Computed values

KNaHfF6 [No. 163] | r²SCAN | abs(C_Q) for Na: 1.10 MHz | highest NQR transition frequency for Na: 0.549 MHz | V_zz at the Hf nucleus: 7.54 ×10²¹ V/m² | asymmetry parameter of the electric field gradient at Hf: 0.00 | abs(C_Q) for Hf: 614 MHz | highest NQR transition frequency for Hf: 132 MHz
Zr2Cu3AuAl2 [P3m1] | r²SCAN | cell volume per atom: 16.1 Å3/atom
Ta2PtTe6 [No. 12] | r2SCAN+rVV10 | interband contribution to ε_2 at 3 eV: 8.8 | interband contribution to ε_2 at 5 eV: 9.6
Zr3Ru2Au [No. 123] | r²SCAN | C11: 280 GPa | C12: 99.5 GPa | C13: 139 GPa | C33: 224 GPa | C44: 54.9 GPa | C66: 47.2 GPa
La2Ni4AlGe3 [No. 115] | r²SCAN | compression modulus: 118 GPa
CaMgAg2 [R-3m] | r²SCAN | lightness in the CIE L*a*b* color space: 92 | color coordinate a*: -3 | b* coordinate in CIELAB colour space: 6 | chroma in the CIE L*a*b* colour space: 7
LaAu6In2 [No. 71] | r²SCAN | average QTAIM atomic volume of La: 21.2 Å³ | average QTAIM atomic volume of Au: 23.4 Å³ | average QTAIM atomic volume of In: 18.5 Å³
K3Tm(PO4)2 [P21/m] | r²SCAN (remark: 4f levels left out) | linear pressure coefficient of E_g: 94.7 meV/GPa | calculated volume deformation potential of the band gap a_V: -5.65 eV | calculated volume deformation potential of the minimum direct band gap: -5.57 eV | hydrostatic bulk modulus: 59.7 GPa
Y6OsI10 [No. 2] | r2SCAN+rVV10 | energy above the hull (EAH): 0.0 meV per atom | E_coh: 4.29 eV per atom | ρ_calc: 5.27 g/cm³ | formation energy E_f calculated with spin–orbit coupling (SOC): -1.378 eV per atom
NaS3 [P21/c] | r²SCAN | heat of formation: -0.53 eV per atom
SrCuGa2 [Cmcm] | r²SCAN | number of 3d electrons per copper atom in filled states: 9.7 | occupied Cu 3d band centre relative to E_F: -3.50 eV | number of 4s electrons per gallium atom in filled states: 1.3 | occupied Ga 4s band centre relative to E_F: -6.14 eV | number of 4p electrons per gallium atom in filled states: 2.6 | occupied Ga 4p band centre relative to E_F: -2.64 eV
Y3Te2Se2 [No. 12] | r2SCAN+rVV10 | bulk resistivity times mean free path along the axis where the product is largest: 43.9 ×10⁻¹⁶ Ω m²